With GFN1-xTB (tight binding), we obtain for rhombohedral ordered Sn0.2Si0.8C in R3m (+3% biaxial strain in the (0001) plane, other dimensions held) an average electron effective mass of 0.66 m0.

With DFT-PBEsol, we obtain for rhombohedral InGaCuO4 in R3m (+1% uniaxial strain along [0001]) a mean atomic volume of 12 A^3/atom.

With rev-vdW-DF2, we obtain for monoclinic LiO8 in C2/m a DOS within ~0.2 eV of EF of 0.359 states/eV per atom.

Calculations on monoclinic ordered MoS1.5Se0.5 in P2_1/m with r2SCAN+D3(BJ) yield a lattice constant a of 5.541 angstrom, a cell parameter along the b axis of 3.201 angstrom, a unit-cell edge length c of 12.55 angstrom, a mass density of 5.475 g/cm³, a mean nearest-neighbor separation of 2.419 angstrom and an angle between the a and c axes of the conventional cell of 90.40 deg.

With PW91, we obtain for rhombohedral ordered Ga0.5Al0.5 in R-3m a DOS within ~0.2 eV of EF of 0.400 states/eV per atom and a mean Fermi speed of 14.07 10⁵ m/s.

With DFT-PBEsol, we obtain for Au3CuNi2Sn2 in Amm2 a maximum first-shell Sn–neighbour separation r_max of 2.912 angstrom.

Calculations on rhombohedral InGaS3 in R32 with DFT-PBEsol yield an E_form of -0.6 eV atom⁻¹.

With DFT (LDA), we obtain for rhombohedral AlBN2 in R3 an average electron effective mass of 0.47 m0.

With PBE+D3(BJ)+U, we obtain for 2H-AuAlO2 in P6_3/mmc (remark: without LO-TO splitting) a maximum zone-center phonon frequency (no LO-TO splitting) of 771 cm-1.

With PET-OMat-S (machine-learned potential), we obtain for tetragonal MnFePt3Ni3 in P-4m2 an arithmetic mean of the Voigt and Reuss shear moduli of 85.10 GPa, a Hill Young's modulus EH of 220.3 GPa, a stiffness matrix element C11 of 248.7 GPa, a stiffness matrix element C12 of 148.0 GPa, a stiffness matrix element C13 of 138.4 GPa and a stiffness matrix element C33 of 259.6 GPa.

Calculations on rhombohedral Pt3Se4S2 in R3 (+2% biaxial strain in the (0001) plane, other dimensions held) with PBE+D3(BJ) yield an energy relative to the unstrained structure of 12.01 meV per atom and a mean in-plane stress (negative in compression) of 4.802 GPa.

Calculations on Cu3Se2 in P4mm (on the lattice of Cu3Te2) with DFT (r2SCAN) yield a mean nearest-neighbor separation of 2.503 angstrom and an average distance from the Se site to its first coordination shell of 2.638 angstrom.